First-principles data

Formula & Space group & System & Method & Remark & Result \\
\hline
monoclinic HfO2 & P21/c & Ag migration by the interstitial mechanism, path: the lowest for long-range travel within one plane, charge +2 & HSE06 & a rival form or path lies close; the supercell may bias an open shell's anisotropy; not checked against measurements & lowest principal component of the activation elastic dipole tensor, transition state minus the orientation average of the ground state (positive if the crystal expands) -1.1 eV; middle principal value of the elastic dipole difference between the transition state and the orientational average of the ground state, positive for expansion 12.8 eV; ΔP$_{max}$, largest principal elastic dipole of the transition state after subtracting the orientation-averaged ground-state dipole (positive for dilatation of the crystal) 18.7 eV \\
ZrO$_2$:Ca (Pca2₁, 6.25% cation-site substitution, 3.12% of O sites vacant for charge balance) & - & zero external stress, one special quasi-random Zr$_{30}$Ca$_2$O$_{62}$ cell, domain-wall-free switching with interchange of the spacer and polar layers & r2SCAN+rVV10 & the polar phase is strongly distorted; includes an atom's hop to another site & average anion displacement during polarization switching, measured against the cations 0.417 Å; average effective charge carried by an anion during switching -2.04 e \\